First-principles data

hexagonal Sr3Ca2Al5Sn in P-6m2, Cd on the Ca site, 25% Cd substitution by HSE06 => mean density of states in a window of roughly ±0.4 eV centred on EF 0.343 states/eV per atom
monoclinic Pd7Au3 in C2/m by EAM (force field) => atomic volume 15.4 Å³/atom
Mo3S3Br in R-3 by r2SCAN => mean density of states in a window of roughly ±0.4 eV centred on EF 0.568 states/eV per atom
monoclinic Se2S in P21, Sb on the Se site (site 2 of 2), site fraction 1/24 by PBEsol+D3(BJ) => net magnetic moment of the simulation cell (spin only) 0.999 Bohr magnetons, largest on-site spin moment 0.261 Bohr magnetons
triclinic Al12GeP7As2Sb2 in P1, pair in the far arrangement by HSE06 (remark: doubtful: it includes the strain energy of another functional's geometry) => binding energy Eb of the defect pair (negative for attraction) -0.070 eV
monoclinic TaNb3Ni4Si4 in Pm by PBEsol => isotropic aggregate VP 6.584 km s⁻¹, transverse elastic wave velocity in the polycrystal 3.521 km s⁻¹, Debye temperature ΘD from the average sound velocity 495.3 K
tetragonal SrCaB4C4 in I422 by AM05 => calculated VBM–CBM gap 0.31 eV
trigonal MnIr3Al2 (10-10) surface in P-3m1, d_slab = 3.7 Å by r²SCAN+SOC => net magnetic moment μ 0.59 μB per atom
hexagonal ZrCo6Si6 (10-11) surface in P6/mmm, d_slab = 11.0 Å by PBEsol => average distance from each atom to its closest neighbor 2.328 angstrom, vertical distance between the film's topmost and bottommost nuclei 9.847 angstrom, shortest interatomic distance d_min 2.258 angstrom
monoclinic NaC2O2 in P21/c, N on the O site (4-fold site), 6.25% N substitution by TM => calculated HOMO-LUMO energy gap ΔEHL 0.908 eV
cubic Cs2AgIrCl6 in Fm-3m by SCAN0 => calculated largest Eg near the Fermi energy 3.286 eV, calculated HOMO-LUMO energy gap ΔEHL 3.286 eV
Ba5ZnIn2 in Pbam by PBEsol (remark: without LO-TO splitting) => highest phonon wavenumber at q = 0 (without LO–TO splitting) 121 1/cm
Ta3Ge2 in P4/mbm, (100) surface, 10.2 Å film by HSE03 => mean density of states in a window of roughly ±0.2 eV centred on EF 0.399 states/eV per atom
rhombohedral Ga6AlN3P4 in R3m, neutral vacancy on the N sublattice (site 2 of 3), calculated in a cell of 56 atoms by HSE06 => calculated HOMO-LUMO energy gap ΔEHL 0.000 eV
monoclinic MgTi2O5 in C2/c, vanadium on the Ti site, site fraction 1/12 by HSE06 => a-axis length 9.959 angstrom, b 5.125 angstrom, cell parameter along the c axis 6.983 angstrom, mean dopant–neighbour distance over the 5 closest atoms 1.904 angstrom, ΔV_atom/V_atom -0.224 %
Mg2ScBiO6 in R3, Sn substituting for Bi, 1 in 4 by r2SCAN => net magnetic moment of the simulation cell (spin only) 1 Bohr magnetons, largest on-site spin moment 0.151 Bohr magnetons